Relaxed structures from a DFT study of an ordered monolayer of the carboxylic acid C12H25NO2 (R-COOH → RCOO* + H*, R = 11-aminoundecyl, H* on a surface anion) on bare AlN(10-10)

They can include metastable forms, forms that only their symmetry keeps from distorting, and reference structures, such as a clean host or a free molecule. Many lattices were held, and may come from another functional. Learned potentials proposed many of the starting structures, and made any amorphous part.

A slab (24 Al, 24 C, 50 H, 26 N and 4 O atoms), relaxed in rev-vdW-DF2 with the first 24 atoms held:
128
Lattice="-7.8182 1.4622 0 -0.3952 -5.8486 0 0 0 48" pbc="T T F"
N -2.651 -4.917 1
N -7.731 -1.993 1
N -4.993 -0.531 1
Al -6.907 -3.536 1.201
Al -4.17 -2.074 1.201
Al -1.432 -0.612 1.201
Al -1.557 -3.671 1.763
N -5.19 -3.458 1.84
N -2.452 -1.996 1.84
Al -6.638 -0.746 1.763
Al -3.9 0.716 1.763
N -7.532 0.928 1.84
N -1.293 -4.165 3.64
N -6.374 -1.241 3.64
N -3.636 0.221 3.64
Al -0.405 -5.829 3.68
Al -5.485 -2.905 3.68
Al -2.747 -1.443 3.68
Al -2.936 -4.384 4.512
N -6.57 -4.168 4.535
Al -0.198 -2.921 4.512
N -3.832 -2.706 4.535
N -1.094 -1.244 4.535
Al -5.279 0.003 4.512
N -2.659 -4.89 6.326
Al -6.852 -3.644 6.345
N -7.75 -1.97 6.343
Al -1.374 -0.72 6.343
N -5.008 -0.508 6.328
Al -4.108 -2.184 6.351
Al -4.307 -5.101 7.217
Al -1.582 -3.646 7.248
N -5.218 -3.43 7.237
N -2.453 -1.965 7.239
Al -6.644 -0.73 7.239
N -7.546 0.95 7.251
Al -0.416 -5.828 9.037
N -3.625 0.222 9
N -1.311 -4.177 9.08
Al -5.426 -2.896 9.068
Al -2.784 -1.475 9.06
N -6.368 -1.238 9.068
Al -3.021 -4.312 9.915
N -6.561 -4.199 9.888
Al -0.201 -2.923 9.92
N -3.831 -2.694 9.906
N -1.086 -1.264 9.904
Al -5.234 0.003 9.899
H -6.719 -3.88 10.859
H -1.188 -1.007 10.902
O -7.746 -2.074 11.586
O -3.051 -5.059 11.655
O -4.74 -0.105 11.669
C -3.604 0.133 12.22
C -7.933 -1.49 12.76
O -0.344 -1.741 12.886
H -3.249 -1.54 13.38
H -7.876 -3.483 13.531
C -3.384 -0.458 13.584
C -7.853 -2.455 13.927
H -5.51 -0.337 14.006
H -2.43 -0.095 13.991
H -2.12 -3.618 14.413
H -6.869 -2.311 14.413
H -4.913 -3.93 14.614
C -4.558 -0.257 14.559
C -1.156 -3.703 14.951
H -0.869 -1.584 15.237
C -4.9 -4.782 15.326
H -4.548 -1.083 15.292
H -1.234 -4.614 15.575
H -7.011 -4.589 15.78
H -3.937 -4.716 15.867
C -0.971 -2.489 15.859
C -6.051 -4.639 16.327
H -3.076 -2.257 16.281
H -7.838 -1.129 16.417
H -5.841 -2.505 16.655
C -2.125 -2.322 16.843
H -5.709 0.29 16.942
H -1.89 -0.191 17.113
C -5.913 -3.432 17.258
H -2.213 -3.232 17.472
H -8.019 -3.195 17.709
C -1.984 -1.098 17.743
H -4.956 -3.506 17.81
H -4.094 -0.817 18.136
C -7.064 -3.291 18.257
H -1.039 -1.168 18.315
H -6.784 -1.174 18.617
C -3.152 -0.921 18.71
H -7.151 -4.224 18.848
H -3.258 -4.652 19.037
C -6.901 -2.105 19.209
H -3.268 -1.843 19.314
H -1.19 -3.277 19.618
C -2.987 0.276 19.642
H -5.958 -2.218 19.779
H -5.094 0.591 20.026
C -0.248 -3.396 20.186
H -2.049 0.167 20.218
H -7.777 0.181 20.545
C -4.158 0.464 20.604
H -0.369 -4.323 20.78
H -4.217 -3.281 20.947
C -7.892 -0.749 21.138
H -4.297 -0.464 21.195
C -4.372 -4.198 21.549
H -2.179 -1.943 21.565
H -6.95 -0.872 21.703
H -6.484 -3.841 21.9
H -3.445 -4.331 22.138
C -1.229 -2.051 22.125
H -0.881 0.062 22.434
C -5.558 -3.983 22.487
H -1.319 -2.963 22.742
H -5.196 -1.885 22.802
C -1.056 -0.85 23.047
H -5.325 0.952 23.096
C -5.375 -2.788 23.416
H -3.06 -0.584 23.428
H -0.146 -0.992 23.658
H -4.462 -2.933 24.031
N -2.198 -0.723 23.964
N -6.596 -2.551 24.202
H -2.09 0.104 24.557
H -6.803 -3.368 24.784
H -6.465 -1.765 24.845

A slab (24 Al, 24 C, 50 H, 26 N and 4 O atoms), relaxed in rev-vdW-DF2 with the first 24 atoms held:
128
Lattice="8.2133 4.3864 0 -2.3426 4.3864 0 0 0 48" pbc="T T F"
N 0.482 2.393 1
N 3.22 3.856 1
N 5.958 5.318 1
Al 1.306 0.851 1.201
Al 4.044 2.313 1.201
Al 6.782 3.775 1.201
Al -1.162 2.178 1.763
Al 1.576 3.64 1.763
N -2.057 3.853 1.84
Al 4.313 5.102 1.763
N 0.681 5.315 1.84
N 3.419 6.777 1.84
N -0.898 1.683 3.64
N 1.839 3.146 3.64
N 4.577 4.608 3.64
Al -0.01 0.019 3.68
Al 2.728 1.481 3.68
Al 5.466 2.944 3.68
Al 0.197 2.927 4.512
Al 2.935 4.389 4.512
N -0.699 4.605 4.535
Al 5.672 5.851 4.512
N 2.039 6.067 4.535
N 4.776 7.529 4.535
Al 4.095 2.202 6.347
N 0.48 2.421 6.327
Al 6.837 3.668 6.337
N 3.205 3.882 6.345
N 5.934 5.337 6.325
Al 1.371 0.74 6.351
Al -1.172 2.207 7.203
Al 4.3 5.126 7.237
N 6.129 8.256 7.22
Al 1.556 3.665 7.262
N 0.676 5.352 7.251
N 3.405 6.804 7.253
Al 0.054 0.037 9.04
N -0.892 1.673 8.981
Al 5.455 2.944 9.033
Al 2.672 1.439 9.089
N 1.835 3.142 9.089
N 4.583 4.616 9.08
Al 0.13 2.973 9.904
Al 2.916 4.397 9.949
N -0.704 4.578 9.888
Al 5.715 5.876 9.87
N 2.038 6.061 9.9
N 4.784 7.512 9.895
H 1.919 6.355 10.885
H 4.631 7.779 10.88
O 6.263 5.585 11.604
O 0.001 2.364 11.682
O 3.187 3.878 11.654
C 7.274 6.099 12.234
C 3.424 4.645 12.708
O 3.364 5.884 12.68
H 6.985 3.758 13.539
H 2.695 2.069 13.563
H 4.8 3.402 13.71
C 7.271 5.911 13.719
C 3.83 3.879 13.943
H -1.93 4.244 14.027
H 6.255 6.179 14.052
H -0.219 2.219 14.173
C 7.553 4.467 14.169
C 2.868 2.774 14.396
H 1.885 3.216 14.653
H 3.985 4.604 14.758
H 2.066 5.968 15.313
H -0.066 4.614 15.471
H 4.471 6.553 15.489
C 3.45 2.047 15.61
C 7.141 4.288 15.632
H 6.078 4.566 15.729
C 0.197 5.376 16.231
H 6.052 6.99 16.16
C 4.981 7.26 16.171
H 7.702 5.001 16.267
H 3.704 2.793 16.39
H 1.585 1.461 16.54
H 1.785 4.209 17.126
H -0.343 2.883 17.4
C 0.84 4.696 17.441
H 4.087 4.953 17.451
C 4.431 7.082 17.584
H 3.359 7.351 17.596
C -0.055 3.666 18.129
H 5.675 5.391 18.093
C 4.605 5.665 18.124
H 1.132 5.472 18.177
H 4.933 7.796 18.267
H -1.001 4.153 18.441
H 1.532 2.498 19.025
H -0.635 1.228 19.32
C 0.599 3.006 19.343
H 3.73 3.357 19.435
C 4.078 5.487 19.546
H 3.008 5.759 19.581
C -0.31 1.999 20.047
H 5.329 3.798 20.039
H 0.91 3.788 20.063
C 4.261 4.074 20.093
H 4.596 6.204 20.216
H -1.236 2.51 20.378
H 1.245 0.761 20.898
C 0.346 1.309 21.244
H 7.223 3.994 21.244
H 1.037 6.172 21.437
C 3.765 3.911 21.529
H 2.702 4.2 21.595
H 0.711 2.076 21.956
C 7.618 4.733 21.969
H 2.66 6.582 22.001
C 3.944 2.498 22.073
H 4.307 4.619 22.187
H 6.74 5.28 22.359
H -1.4 3.423 22.726
C 5.937 8.374 23.123
H 4.551 6.841 23.189
C 3.49 2.35 23.521
H 0.677 4.73 23.484
H 2.447 2.721 23.616
N 4.959 7.534 23.823
H 0.466 0.332 23.85
N 1.33 5.348 23.975
H 4.112 3.001 24.159
H 5.396 7.008 24.583
H 1.117 5.262 24.971

A slab (24 Al, 24 C, 50 H, 26 N and 4 O atoms), relaxed in rev-vdW-DF2 with the first 24 atoms held:
128
Lattice="8.2133 4.3864 0 -2.3426 4.3864 0 0 0 48" pbc="T T F"
N 0.482 2.393 1
N 3.22 3.856 1
N 5.958 5.318 1
Al 1.306 0.851 1.201
Al 4.044 2.313 1.201
Al 6.782 3.775 1.201
Al -1.162 2.178 1.763
Al 1.576 3.64 1.763
N -2.057 3.853 1.84
Al 4.313 5.102 1.763
N 0.681 5.315 1.84
N 3.419 6.777 1.84
N -0.898 1.683 3.64
N 1.839 3.146 3.64
N 4.577 4.608 3.64
Al -0.01 0.019 3.68
Al 2.728 1.481 3.68
Al 5.466 2.944 3.68
Al 0.197 2.927 4.512
Al 2.935 4.389 4.512
N -0.699 4.605 4.535
Al 5.672 5.851 4.512
N 2.039 6.067 4.535
N 4.776 7.529 4.535
Al 1.358 0.744 6.338
Al 4.096 2.211 6.334
N 0.466 2.417 6.328
N 3.195 3.881 6.334
N 5.952 5.344 6.348
Al 6.85 3.661 6.354
Al 1.543 3.663 7.23
N -2.05 3.885 7.237
Al 4.297 5.129 7.23
N 0.664 5.35 7.241
N 3.387 6.796 7.222
Al -1.16 2.204 7.27
Al 2.697 1.508 9.008
Al 5.533 2.965 9.037
N 1.785 3.153 9.046
N -0.863 1.676 9.094
N 4.554 4.586 9.05
Al 5.827 8.742 9.063
N 4.787 7.494 9.846
Al 2.898 4.405 9.853
N -0.669 4.607 9.898
Al 5.638 5.889 9.888
N 2.032 6.071 9.883
Al 0.146 2.914 10.094
H -0.906 4.903 10.855
H 1.969 6.39 10.859
O 2.989 3.92 11.649
O 1.251 2.484 11.661
O 5.753 5.518 11.704
O -1.09 2.903 11.872
C 2.31 2.954 12.169
C 6.186 6.573 12.317
H 1.414 6.125 13.072
H 4.874 7.893 13.222
C 2.871 2.313 13.417
H 3.842 5.615 13.444
H 1.337 0.795 13.452
C 5.47 7.02 13.563
H 3.285 3.116 14.053
C 1.903 1.406 14.176
C 4.553 5.985 14.202
H 6.21 7.411 14.281
H 0.378 2.91 14.52
H 5.146 5.104 14.513
H 0.148 5.085 14.785
C 0.945 2.161 15.102
H 5.557 3.047 15.079
H 7.453 5.214 15.094
H 2.18 5.134 15.318
C 3.805 6.554 15.405
C -0.026 1.22 15.822
H 1.537 2.721 15.853
C 2.876 5.546 16.072
H 0.537 0.339 16.186
H 4.528 6.937 16.15
H 3.471 4.685 16.436
H -1.315 2.743 16.68
H 3.867 2.639 16.882
H 5.729 4.922 16.942
C -0.761 1.843 17.01
H 0.363 4.83 17.124
C 2.084 6.137 17.236
C 6.483 5.254 17.68
H -0.021 2.198 17.753
C 1.107 5.156 17.876
H 7.038 4.34 17.971
H 2.788 6.512 18.003
H 1.654 4.24 18.176
H 5.233 6.742 18.638
H 2.203 2.274 18.801
H 4.043 4.526 18.803
C 5.777 5.817 18.913
H -1.379 4.485 18.959
C 0.385 5.73 19.093
C 4.801 4.829 19.551
C -0.615 4.759 19.713
H 6.532 6.124 19.662
H 5.346 3.901 19.814
H 1.13 6.031 19.854
H -0.094 3.813 19.964
H 3.543 6.288 20.532
H 0.512 1.854 20.712
H 2.367 4.068 20.683
H 7.483 4.06 20.812
C 4.098 5.366 20.798
C 1.038 0.912 20.965
C 3.137 4.357 21.425
H 4.849 5.677 21.548
C -2.3 4.307 21.566
H 1.796 1.187 21.724
H 3.678 3.425 21.674
H -1.788 3.354 21.797
H 1.908 5.813 22.445
H 0.834 3.597 22.613
H 7.078 5.783 22.617
H 5.913 3.606 22.702
C 2.452 4.872 22.686
C 7.578 4.813 22.834
N 1.589 3.833 23.265
N 6.666 3.793 23.372
H 3.217 5.14 23.436
H 0.132 0.635 23.601
H 1.137 4.177 24.116
H 6.212 4.133 24.223

A slab (16 Al, 12 C, 25 H, 17 N and 2 O atoms), relaxed in rev-vdW-DF2 with the first 16 atoms held:
72
Lattice="-5.0804 2.9243 0 -0.3952 -5.8486 0 0 0 48" pbc="T T F"
N -4.994 -0.531 1
N -2.256 0.931 1
Al -4.17 -2.074 1.201
Al -1.432 -0.612 1.201
Al -1.557 -3.671 1.763
N -2.452 -1.996 1.84
Al -3.9 0.716 1.763
N -4.794 2.39 1.84
N -1.293 -4.165 3.64
N -3.636 0.221 3.64
Al -0.405 -5.829 3.68
Al -2.747 -1.443 3.68
Al -2.936 -4.384 4.512
Al -0.198 -2.921 4.512
N -3.832 -2.706 4.535
N -1.094 -1.244 4.535
Al -4.107 -2.186 6.349
Al -1.376 -0.719 6.344
N -5.01 -0.512 6.336
N -2.268 0.959 6.33
N -2.451 -1.976 7.234
Al -3.917 0.75 7.214
N -4.822 2.425 7.243
Al -1.572 -3.655 7.251
Al -2.782 -1.485 9.044
N -3.626 0.215 8.997
N -1.305 -4.173 9.112
Al -5.432 -2.89 9.072
Al -3.02 -4.318 9.902
N -3.828 -2.699 9.918
N -1.083 -1.27 9.879
Al -5.246 0.013 9.877
H -1.214 -0.965 10.853
O -4.723 -0.117 11.647
O -2.606 0.679 11.62
C -3.526 -0.074 12.103
H -4.419 -2.614 12.627
H -2.222 -1.456 13.03
C -3.191 -0.975 13.263
C -4.273 -2.016 13.546
H -5.233 -1.501 13.732
H -2.993 -0.335 14.145
H -4.894 1.321 14.185
H -3.015 -3.495 14.513
C -3.938 -2.921 14.729
C -4.683 1.964 15.063
H -0.53 -0.376 15.229
H -3.713 -2.305 15.623
H -0.652 -3.457 15.735
H -3.477 0.523 16.148
C -4.416 1.094 16.29
C -0.475 -2.798 16.608
H -1.414 -2.224 16.742
H -4.232 1.747 17.166
H -1.15 0.578 17.283
H -4.365 -1.305 17.714
C -5.304 -0.731 17.848
C -1.369 -4.616 18.16
H -2.3 -4.038 18.313
H -5.132 -0.069 18.719
H -1.966 -1.301 18.768
H -4.85 2.744 19.283
C -0.728 0.365 19.394
C -1.858 -0.633 19.642
H -2.814 -0.08 19.732
H -1.017 -4.822 20.276
H -0.682 -2.005 20.827
H -3.634 -2.086 20.931
C -1.659 -1.49 20.886
N -2.707 -2.519 20.973
H -1.614 -0.825 21.776
H -2.655 -3.022 21.862

A slab (16 Al, 12 C, 25 H, 17 N and 2 O atoms), relaxed in rev-vdW-DF2 with the first 16 atoms held:
72
Lattice="5.4756 2.9243 0 -2.3426 4.3864 0 0 0 48" pbc="T T F"
N 0.482 2.393 1
N 3.22 3.856 1
Al 1.306 0.851 1.201
Al 4.044 2.313 1.201
Al -1.162 2.178 1.763
Al 1.576 3.64 1.763
N -2.057 3.853 1.84
N 0.681 5.315 1.84
N -0.898 1.683 3.64
N 1.839 3.146 3.64
Al -0.01 0.019 3.68
Al 2.728 1.481 3.68
Al 0.197 2.927 4.512
Al 2.935 4.389 4.512
N -0.699 4.605 4.535
N 2.039 6.067 4.535
Al 1.366 0.747 6.343
N 0.478 2.424 6.331
N 3.197 3.873 6.336
Al 4.1 2.197 6.351
Al -1.176 2.205 7.206
N -2.06 3.883 7.222
Al 1.559 3.666 7.259
N 0.654 5.34 7.256
N -0.892 1.676 8.992
Al 5.423 2.904 9.035
Al 2.792 1.498 9.084
N 1.834 3.141 9.117
Al 0.157 2.909 9.886
Al 2.925 4.487 9.887
N -0.691 4.583 9.905
N 2.055 6.068 9.896
H -0.843 4.882 10.879
O 0.105 2.217 11.631
O 3.53 4.176 11.634
C 4.693 4.331 12.116
H 1.645 6.147 12.711
H -1.721 4.579 13.131
C 5.078 3.509 13.317
C 4.09 2.384 13.618
H 3.093 2.819 13.809
H -0.286 1.275 14.176
H 1.014 4.163 14.275
H 3.152 5.443 14.607
C 2.17 5.915 14.81
C 1.143 4.834 15.149
H 0.158 5.314 15.315
H 2.323 6.56 15.699
H 0.262 2.308 15.931
H 2.472 3.485 16.209
C 1.513 4.012 16.383
C 0.439 3 16.779
H -0.522 3.531 16.937
H 1.695 4.696 17.235
H 5.013 3.421 17.504
H 1.742 1.657 17.866
C 0.781 2.186 18.026
C -0.304 1.167 18.373
H 4.207 4.614 18.527
H 0.946 2.869 18.883
H 2.019 5.888 18.971
H -1.343 4.214 19.465
C 0.012 0.313 19.601
C 2.084 6.551 19.853
H 3.433 2.643 19.957
H 0.107 0.969 20.49
H 3.374 5.256 21.006
H 0.439 4.941 21.121
C 2.36 5.691 21.08
N 1.397 4.58 21.153
H 1.492 4.07 22.035
H 2.356 6.34 21.984

A slab (16 Al, 12 C, 25 H, 17 N and 2 O atoms), relaxed in rev-vdW-DF2 with the first 16 atoms held:
72
Lattice="-5.0804 2.9243 0 -0.3952 -5.8486 0 0 0 48" pbc="T T F"
N -4.994 -0.531 1
N -2.256 0.931 1
Al -4.17 -2.074 1.201
Al -1.432 -0.612 1.201
Al -1.557 -3.671 1.763
N -2.452 -1.996 1.84
Al -3.9 0.716 1.763
N -4.794 2.39 1.84
N -1.293 -4.165 3.64
N -3.636 0.221 3.64
Al -0.405 -5.829 3.68
Al -2.747 -1.443 3.68
Al -2.936 -4.384 4.512
Al -0.198 -2.921 4.512
N -3.832 -2.706 4.535
N -1.094 -1.244 4.535
Al -4.111 -2.188 6.349
Al -1.374 -0.717 6.344
N -5 -0.507 6.337
N -2.272 0.957 6.331
Al -1.576 -3.638 7.215
N -2.465 -1.954 7.244
N -4.811 2.402 7.235
Al -3.905 0.736 7.251
N -1.293 -4.176 8.999
Al -5.43 -2.9 9.044
Al -2.788 -1.479 9.073
N -3.623 0.227 9.113
Al -2.944 -4.276 9.904
Al -0.223 -2.943 9.88
N -3.841 -2.704 9.92
N -1.078 -1.269 9.88
H -1.261 -0.988 10.853
O -2.243 -4.768 11.62
O -0.401 -3.455 11.651
C -1.099 -4.434 12.096
H -3.557 -2.066 12.641
H -0.203 -0.463 12.915
C -0.522 -5.25 13.223
C -4.159 -1.959 13.562
H -4.11 -0.891 13.841
H -1.195 -5.153 14.096
H -1.489 -2.429 14.204
H -3.543 -3.874 14.37
C -3.57 -2.811 14.685
C -2.164 -2.352 15.08
H -2.199 -1.274 15.336
H -4.228 -2.772 15.575
H -4.585 0.263 15.785
H -1.515 -4.201 16.016
C -1.567 -3.121 16.259
C -0.178 -2.625 16.664
H -0.244 -1.556 16.949
H -2.251 -3.047 17.127
H -2.581 0.015 17.352
H -4.552 -1.559 17.518
C -4.635 -0.494 17.813
C -3.258 0.023 18.23
H -3.345 1.087 18.529
H -0.234 -3.398 18.687
H -0.58 -0.211 18.905
H -2.511 -1.83 19.058
C -2.619 -0.771 19.37
C -1.253 -0.224 19.785
H -1.745 -5.02 20.111
H -3.299 -0.78 20.243
H -4.12 -3.392 20.493
H -0.506 -2.085 20.595
C -0.59 -1.02 20.905
N -4.384 2.512 21.275
H -1.239 -1.003 21.798
H -3.955 2.008 22.054

A slab (40 Al, 24 C, 50 H, 42 N and 4 O atoms), relaxed in rev-vdW-DF2 with the first 40 atoms held:
160
Lattice="-13.2937 -1.4621 0 -0.3952 -5.8486 0 0 0 48" pbc="T T F"
N -5.389 -6.379 1
N -13.207 -4.917 1
N -2.651 -4.917 1
N -10.469 -3.455 1
N -7.731 -1.993 1
Al -12.383 -6.46 1.201
Al -9.645 -4.998 1.201
Al -6.907 -3.536 1.201
Al -4.17 -2.074 1.201
Al -1.432 -0.612 1.201
N -10.665 -6.383 1.84
Al -4.295 -5.133 1.763
N -7.927 -4.92 1.84
Al -12.113 -3.671 1.763
Al -1.557 -3.671 1.763
N -5.19 -3.458 1.84
Al -9.376 -2.209 1.763
N -13.008 -1.996 1.84
N -2.452 -1.996 1.84
Al -6.638 -0.747 1.763
N -4.031 -5.627 3.64
N -11.849 -4.165 3.64
N -1.293 -4.165 3.64
N -9.112 -2.703 3.64
N -6.374 -1.241 3.64
Al -10.961 -5.829 3.68
Al -0.405 -5.829 3.68
Al -8.223 -4.367 3.68
Al -5.485 -2.905 3.68
Al -2.747 -1.443 3.68
N -12.045 -7.092 4.535
Al -5.674 -5.846 4.512
N -9.308 -5.63 4.535
Al -2.936 -4.384 4.512
N -6.57 -4.168 4.535
Al -10.754 -2.921 4.512
Al -0.198 -2.921 4.512
N -3.832 -2.706 4.535
Al -8.017 -1.459 4.512
N -1.094 -1.244 4.535
Al -12.331 -6.566 6.341
N -5.396 -6.349 6.324
N -13.229 -4.893 6.333
N -2.652 -4.894 6.336
N -10.486 -3.446 6.324
Al -4.107 -2.178 6.343
Al -9.582 -5.122 6.353
Al -6.845 -3.644 6.356
N -7.741 -1.962 6.351
Al -1.373 -0.728 6.351
Al -7.033 -6.542 7.227
N -10.688 -6.382 7.231
Al -4.305 -5.096 7.215
N -7.946 -4.883 7.245
Al -12.137 -3.642 7.214
N -5.193 -3.415 7.238
Al -9.399 -2.207 7.219
N -13.019 -1.956 7.246
N -2.468 -1.985 7.241
Al -1.566 -3.651 7.26
Al -10.921 -5.835 9.037
N -4.023 -5.637 8.998
N -11.853 -4.188 8.998
Al -8.192 -4.398 9.132
N -1.282 -4.163 9.127
Al -5.516 -2.934 9.063
N -9.13 -2.73 9.073
Al -2.694 -1.439 9.055
N -6.333 -1.224 9.075
Al -0.052 -0.018 9.076
Al -8.064 -1.358 9.693
N -9.313 -5.656 9.895
Al -5.684 -5.715 9.88
Al -2.96 -4.423 9.913
N -6.565 -4.141 9.911
Al -10.786 -2.965 9.887
Al -0.21 -2.813 9.905
N -3.81 -2.735 9.894
N -11.633 -1.284 9.893
N -1.1 -1.241 9.92
H -12.216 -6.844 10.863
H -4.002 -2.442 10.862
O -5.084 -6.141 11.609
O -12.802 -4.723 11.627
O -3.176 -4.907 11.708
O -10.895 -3.491 11.669
C -4.049 -5.696 12.221
C -11.695 -4.365 12.168
H -10.432 -6.726 12.35
H -2.674 -2.21 12.744
H -9.236 -5.537 12.844
C -10.143 -6.065 13.185
H -8.651 -2.765 13.349
C -11.273 -5.045 13.441
H -1.416 -1.147 13.367
C -3.822 -6.202 13.612
C -2.43 -1.531 13.581
H -12.146 -5.559 13.865
H -1.444 -4.02 14.016
H -7.427 -1.644 13.97
H -4.392 -0.691 14.017
H -3.429 -5.392 14.247
H -10.923 -4.279 14.156
C -8.39 -2.132 14.22
C -9.474 -1.069 14.422
H -7.385 -4.761 14.499
H -10.414 -1.574 14.722
C -1.378 -3.399 14.931
H -0.391 -2.902 14.887
C -2.459 -2.324 14.886
H -3.458 -2.788 15.003
H -6.175 -3.657 15.169
H -13.277 -1.551 15.228
H -9.59 -6.264 15.273
C -7.168 -4.109 15.368
C -8.227 -3.008 15.464
H -9.203 -3.476 15.7
H -2.341 -1.638 15.747
H -5.854 -0.886 15.784
H -12.631 -6.293 16.132
C -13.61 -6.81 16.165
H -2.416 -4.794 16.24
C -1.429 -4.298 16.168
H -7.99 -2.361 16.332
H -12.088 -3.467 16.368
H -5.061 -5.63 16.513
C -6.069 -6.065 16.648
C -7.112 -4.947 16.649
H -8.112 -5.388 16.83
H -1.34 -3.672 17.078
H -4.878 -2.863 17.078
C -12.047 -2.897 17.317
H -11.101 -2.322 17.277
H -10.827 -5.351 17.4
C -13.222 -1.917 17.359
H -0.882 -1.017 17.384
H -6.92 -4.278 17.51
H -3.662 -1.78 17.781
C -4.68 -2.19 17.933
C -5.686 -1.041 17.936
H -6.702 -1.455 18.095
H -13.581 -7.184 18.3
C -10.807 -4.846 18.388
H -9.86 -4.276 18.429
H -12.934 -4.456 18.525
C -11.989 -3.879 18.487
H -9.305 -1.499 18.485
H -5.872 -6.217 18.79
H -2.873 -3.902 18.869
N -3.831 -4.193 19.089
C -4.702 -3.013 19.215
H -5.73 -3.374 19.403
H -11.927 -3.32 19.439
N -9.316 -1.055 19.409
H -11.754 -6.468 19.464
H -8.804 -6.442 19.516
C -10.796 -5.917 19.484
H -3.784 -4.705 19.973
H -4.438 -2.355 20.071
H -10.742 -5.432 20.474

A slab (40 Al, 24 C, 50 H, 42 N and 4 O atoms), relaxed in rev-vdW-DF2 with the first 40 atoms held:
160
Lattice="-1.9475 10.235 0 -7.8182 1.4622 0 0 0 48" pbc="T T F"
N -2.256 0.931 1
N -7.336 3.856 1
N -4.598 5.318 1
N -1.861 6.78 1
N -6.941 9.704 1
Al -6.512 2.313 1.201
Al -3.774 3.775 1.201
Al -1.037 5.237 1.201
Al -6.117 8.161 1.201
Al -3.379 9.623 1.201
Al -1.162 2.178 1.763
N -4.794 2.39 1.84
N -2.057 3.852 1.84
Al -6.243 5.102 1.763
Al -3.505 6.564 1.763
N -7.137 6.777 1.84
N -4.399 8.239 1.84
Al -8.585 9.489 1.763
Al -5.847 10.951 1.763
N -9.48 11.163 1.84
N -0.898 1.683 3.64
N -5.979 4.608 3.64
N -3.241 6.07 3.64
N -8.321 8.994 3.64
N -5.583 10.456 3.64
Al -0.01 0.019 3.68
Al -5.09 2.944 3.68
Al -2.352 4.406 3.68
Al -7.433 7.33 3.68
Al -4.695 8.792 3.68
Al -2.541 1.465 4.512
N -6.175 1.681 4.535
N -3.437 3.143 4.535
Al -7.621 4.389 4.512
Al -4.884 5.851 4.512
N -8.517 6.067 4.535
Al -2.146 7.314 4.512
N -5.78 7.529 4.535
N -3.042 8.991 4.535
Al -7.226 10.238 4.512
N -2.287 0.954 6.332
N -7.353 3.869 6.323
Al -8.793 6.591 6.341
N -1.867 6.804 6.322
Al -3.333 9.521 6.343
N -6.938 9.73 6.336
Al -6.448 2.194 6.353
Al -3.716 3.657 6.356
N -4.608 5.347 6.352
Al -6.051 8.049 6.354
Al -1.19 2.203 7.209
N -4.814 2.424 7.247
N -2.061 3.891 7.233
Al -6.268 5.105 7.221
Al -3.499 6.606 7.221
N -7.15 6.786 7.237
Al -8.59 9.519 7.209
N -9.51 11.175 7.221
Al -3.92 0.752 7.272
N -4.406 8.276 7.265
Al -7.788 1.497 9.028
N -0.926 1.67 8.994
N -8.294 8.981 8.996
Al -5.077 2.899 9.132
Al -2.381 4.351 9.057
N -6.003 4.58 9.068
N -3.186 6.074 9.07
Al -7.371 7.329 9.051
Al -4.735 8.772 9.1
N -5.586 10.459 9.132
Al -4.917 5.921 9.691
Al -2.579 1.584 9.907
N -6.211 1.686 9.892
N -3.446 3.172 9.919
Al -7.659 4.334 9.891
N -8.493 6.036 9.891
Al -2.084 7.342 9.883
N -5.753 7.479 9.913
N -3.021 8.961 9.908
Al -7.311 10.326 9.898
H -8.678 6.293 10.871
H -3.168 9.28 10.875
O -1.918 1.128 11.619
O -1.515 7.01 11.639
O -7.376 9.628 11.637
O -7.849 3.846 11.676
C -0.83 1.511 12.173
H -6.249 7.24 12.228
C -8.199 8.817 12.167
H -6.321 1.767 12.761
H -4.174 5.939 13.159
H -7.231 6.093 13.162
C -6.726 7.075 13.211
C -0.456 0.881 13.486
C -7.781 8.189 13.463
H -2.915 10.138 13.538
C -6.763 2.198 13.678
H -6.31 3.198 13.786
H -8.657 7.806 14
H -7.31 8.983 14.061
H -5.166 4.958 14.244
C -4.637 5.927 14.166
H -6.4 11.039 14.183
H -0.9 1.498 14.292
H -2.14 4.65 14.267
C -5.646 7.069 14.295
H -5.109 8.038 14.256
H -8.838 10.571 14.77
C -6.428 1.336 14.893
C -4.923 1.181 15.113
H -2.95 6.923 15.081
C -3.542 5.998 15.233
H -4.478 2.177 15.294
C -2.606 4.788 15.263
H -6.116 7.023 15.298
H -7.844 5.14 15.377
H -3.198 3.875 15.455
H -4.559 10.004 15.528
H -6.891 1.767 15.8
H -6.985 9.501 16.124
H -4.015 6.105 16.229
H -8.791 7.318 16.216
C -1.529 4.905 16.343
C -6.521 10.496 16.282
C -8.353 5.206 16.36
H -1.089 2.793 16.487
H -5.755 4.174 16.476
C -5.018 10.32 16.485
H -2.623 1.066 16.734
H -2.712 8.82 16.776
H -6.978 10.888 17.21
H -2.027 4.969 17.329
H -5.122 8.328 17.31
H -6.784 6.304 17.36
C -6.265 4.209 17.456
C -7.303 5.33 17.466
H -6.777 3.234 17.575
C -4.663 9.303 17.57
C -3.158 9.111 17.746
H -8.656 9.086 17.988
H -2.695 10.081 18.017
N -4.185 3.313 18.439
H -4.709 5.335 18.438
H -7.812 5.36 18.449
H -3.245 7.095 18.513
H -5.115 9.61 18.533
H -4.603 2.388 18.582
C -5.213 4.358 18.551
C -2.792 8.064 18.799
C -9.103 9.349 18.966
H -3.476 3.427 19.168
H -6.842 7.883 19.249
H -8.639 10.306 19.272
H -5.722 4.378 19.54
H -1.383 5.855 19.683
H -3.246 8.342 19.769
C -8.726 8.278 19.985
N -7.267 8.194 20.127
H -7.006 7.508 20.839
H -9.147 8.543 20.97
